First-principles data

At the DFT-HSE06 level, Al4InGaN2 (P-6m2) shows an E_form of -0.34 eV/atom.

At the SOGGA level, Mg2CdCu4O7 (R3m) (remark: doubtful: it includes the strain energy of another functional's geometry) shows an E_form of -1.08 eV/atom.